Within r2SCAN, the (100) surface of TiMo [Pmmn] (11.1 Å film) is found to have a work function φ of 4.5 eV.

The (110) surface plane of cubic IrCoCuAl [F-43m] (8.2 Å thin film) was studied in HSE03, where its work function φ equals 4.7 eV.

Within PBEsol, a film with its surfaces parallel to the (110) planes of barium vanadium sulfide (BaVS3) (t ≈ 11 Å, outermost S atoms replaced with Se) is found to have a work function φ of 3.6 eV.

Within GAM, the (010) surface plane of orthorhombic Fe3B4 [Immm] (4.4 Å thin film) is found to have a work function φ of 5.0 eV.

The (101) surface plane of tetragonal PtAu4 [I4/m] (10.3 Å thin film) was studied in HSE06, where its work function φ equals 5.2 eV.

Within HSE06, the (001) surface of Ti6CN2 [P42/mnm] (18.2 Å film) is found to have a work function φ of 3.0 eV.

A film with its surfaces parallel to the (110) planes of PtAu3 (t_film ≈ 8 Å, surface ∥ parent {100}_cubic) was studied in HSE06, where its work function φ equals 5.2 eV.

Bi substituting for Se in a sheet of SnSe2 (1 in 24) was studied in HSE06 (remark: doubtful), where its work function φ equals 5.9 eV.

Within HSE06, the (101) surface of Sc3PdAg2 [P4/mmm] (9.5 Å film) is found to have a work function φ of 3.4 eV.

A film with its surfaces parallel to the (001) planes of Sc3BiTe2 (slab thickness of about 12 Å, indexed in the ordered cell, Te atoms nearest the surface replaced with Se) was studied in r2SCAN, where its work function φ equals 2.9 eV.

Within PBEsol, the (100) surface plane of tetragonal Mn3P [I-4] (8.8 Å thin film) (remark: doubtful) is found to have a work function φ of 4.4 eV.

Within MS-B86bl, the (100) surface plane of tetragonal MoRh4Pt4 [I4/mmm] (16.3 Å thin film) is found to have a work function φ of 5.0 eV.

Within r2SCAN+SOC, the (100) surface of Nb6WRh [I4/mmm] (9.1 Å film) is found to have a work function φ of 4.4 eV.

Within LDA, a film with its surfaces parallel to the (11-20) planes of W2Al (t_film ≈ 13 Å, surface ∥ parent {110}_cubic) is found to have a work function φ of 5.1 eV.

Within r2SCAN, the (10-10) surface plane of hexagonal Zr3IrNi2Zn3 [P-62m] (12.2 Å thin film) is found to have a work function φ of 3.9 eV.

The (100) surface of Au8In [C2/m] (12.9 Å film) was studied in r2SCAN, where its work function φ equals 4.9 eV.

Within HISS, the (100) surface plane of tetragonal LaPdAgSn2 [P4/nmm] (9.1 Å thin film) is found to have a work function φ of 4.2 eV.

Within mTASK, the (100) surface plane of orthorhombic HfTiBi [Pnma] (10.9 Å thin film) is found to have a work function φ of 2.1 eV.

The (100) surface of CaNi4Sn6 [I-42m] (10.1 Å film) was studied in LDA, where its work function φ equals 4.5 eV.

The (001) surface plane of orthorhombic CuPtSb [Cmce] (6.4 Å thin film) was studied in PBEsol, where its work function φ equals 4.7 eV.

Within HSE06, a film with its surfaces parallel to the (10-10) planes of Pd2AuCuSn4 (t ≈ 11 Å, outermost Sn atoms replaced with Sb) is found to have a work function φ of 4.7 eV.

Within r2SCAN, the (100) surface plane of orthorhombic HfCoGe [Pnma] (16.0 Å thin film) is found to have a work function φ of 4.8 eV.

The (101) surface plane of tetragonal Hf5AlPb2 [I4/mcm] (12.3 Å thin film) was studied in optB88-vdW, where its work function φ equals 3.9 eV.

The (110) surface plane of tetragonal Sc3Pd2 [P4/mmm] (4.6 Å thin film) was studied in PBEsol, where its work function φ equals 3.3 eV.